Simulation summary

r2SCAN+SOC gives electrons in YCuSnS3 (space group P21/m) a S (900 K, doping 1e+18 cm⁻³) of -688 μV/K, a S (900 K, doping 1e+19 cm⁻³) of -490 μV/K, a S (900 K, doping 1e+20 cm⁻³) of -295 μV/K and a S (900 K, doping 1e+21 cm⁻³) of -119 μV/K.